rev-vdW-DF2 predicts that trigonal ZrSn$_3$Se$_6$Te$_2$ (No. 156) (fixed ZrPt$_3$Se$_6$Te$_2$ cell) has a DOS within ~0.4 eV of E$_F$ of 0.374 states/eV per atom.
DFT-PBEsol gives trigonal Pt$_4$Cu$_3$AgPb$_8$ (No. 164) a DOS within ~0.4 eV of E$_F$ of 0.478 states/eV per atom.
DFT-PBEsol gives monoclinic ordered Hf$_{0.5}$Zr$_{0.5}$V$_2$MoC$_3$ (No. 6) (fixed HfZrTa$_4$Mo$_2$C$_6$ cell) a DOS within ~0.4 eV of E$_F$ of 0.721 states/eV per atom.
MGGAC predicts that hexagonal ordered Hf$_{0.5}$Zr$_{0.5}$CuGa (No. 187) (P$\bar{6}$m2 ordered phase, 25% dissimilar pairs) has a DOS within ~0.4 eV of E$_F$ of 0.473 states/eV per atom.
DFT-PBEsol gives monoclinic Sc$_6$Co$_3$AsP$_2$ (No. 5) (under an applied pressure of 2.5 GPa) a DOS within ~0.4 eV of E$_F$ of 0.700 states/eV per atom.
MS1 gives tetragonal ordered TiTa$_{0.5}$Nb$_{0.5}$Co$_6$ (No. 123) (uniaxial [100] strain of -0.8%) a DOS within ~0.4 eV of E$_F$ of 0.634 states/eV per atom.
SG4 predicts that orthorhombic In$_3$B$_3$N$_4$As$_2$ (No. 38) has a DOS within ~0.4 eV of E$_F$ of 0.190 states/eV per atom.
DFT-PBEsol gives orthorhombic WSiO$_4$ (No. 25) (Pmm2 ordered phase, 40% dissimilar pairs) a DOS within ~0.4 eV of E$_F$ of 0.236 states/eV per atom and a configurational energy (I41md ordering taken as zero) of -42.35 meV/atom.
AM05 predicts that L10 MnPd (No. 123) has a DOS within ~0.4 eV of E$_F$ of 0.459 states/eV per atom and a maximum spin magnetic moment on a single atom of 3.731 μ_B. Experimentally, MnPd (CuAuI type, P4/mmm) has an ordered moment of 4.4 μB (for Mn, 298 K, neutron diffraction).
DFT-PBEsol gives MnFeCo4Ga2 (R-3m) (R-3m order with 100% unlike pairs) a DOS within ~0.4 eV of E$_F$ of 0.541 states/eV per atom, a near-E$_F$ spin polarization of 33.36 % and a maximum spin magnetic moment on a single atom of 2.755 μ_B.
DFT (LDA) predicts that tetragonal ordered Sr$_3$Al$_{0.5}$Ga$_{0.5}$O (No. 123) (P4/mmm ordered phase, 33% dissimilar pairs) has a DOS within ~0.4 eV of E$_F$ of 0.712 states/eV per atom.
DFT-PBEsol gives tetragonal Nb$_5$Ge$_3$ (No. 140) (under an applied pressure of 10 GPa) a DOS within ~0.4 eV of E$_F$ of 0.430 states/eV per atom.
DFT (LDA) gives orthorhombic MnCoNi$_2$ (No. 47) (ε$_{biax}$ = +1.5% in the (001) plane) a DOS within ~0.4 eV of E$_F$ of 1.341 states/eV per atom and a maximum spin magnetic moment on a single atom of 2.656 μ_B.
DFT-PBEsol predicts that trigonal Nb$_2$Co$_8$NiTa (No. 156) has a DOS within ~0.4 eV of E$_F$ of 1.302 states/eV per atom, a near-E$_F$ spin polarization of -5.84 % and a maximum spin magnetic moment on a single atom of 0.494 μ_B.
DFT-PBEsol predicts that AuLi2 (I41/amd) has a DOS within ~0.4 eV of E$_F$ of 0.320 states/eV per atom and a total-energy difference E − E_Immm of 32.00 meV/atom.
DFT (LDA) predicts that orthorhombic SbGaNAs (No. 25) (remark: doubtful) has a DOS within ~0.4 eV of E$_F$ of 0.314 states/eV per atom.
SOGGA11 gives Sc4Pd4Cu4Ga2AlIn (I-42m) a DOS within ~0.4 eV of E$_F$ of 0.519 states/eV per atom.
WC gives monoclinic ScTi$_5$N$_6$ (No. 12) (under an applied pressure of 8 GPa) a DOS within ~0.4 eV of E$_F$ of 0.370 states/eV per atom.
DFT-PBEsol gives cubic Y$_3$ScS$_4$ (No. 221) a DOS within ~0.4 eV of E$_F$ of 0.458 states/eV per atom.
DFT-PBEsol predicts that tetragonal Ni$_6$CuAgIn$_4$ (No. 139) (fixed Ni$_6$CuAgAl$_4$ cell) has a DOS within ~0.4 eV of E$_F$ of 0.445 states/eV per atom, a VRH shear modulus G of 75.22 GPa, a Hill Young's modulus E$_H$ of 209.0 GPa, a C$_{11}$ of 478.7 GPa, a C$_{12}$ of 169.1 GPa and a C$_{13}$ of 300.8 GPa.
r2SCAN+rVV10 predicts that MnIrPt6 (I4/mmm) (+2.4% biaxial strain in the (001) plane) has a DOS within ~0.4 eV of E$_F$ of 1.004 states/eV per atom and a maximum spin magnetic moment on a single atom of 4.286 μ_B.
rev-vdW-DF2 predicts that trigonal Ga$_2$B$_4$N$_5$P (No. 156) (remark: doubtful) has a DOS within ~0.4 eV of E$_F$ of 0.225 states/eV per atom.
optB86b-vdW predicts that monoclinic La$_3$YAu$_4$Ge$_4$ (No. 12) has a DOS within ~0.4 eV of E$_F$ of 0.487 states/eV per atom.
hybrid DFT (HSE06) gives orthorhombic Co$_6$HfTaTiSi$_6$ (No. 42) (under an applied pressure of 5 GPa) a DOS within ~0.4 eV of E$_F$ of 0.304 states/eV per atom.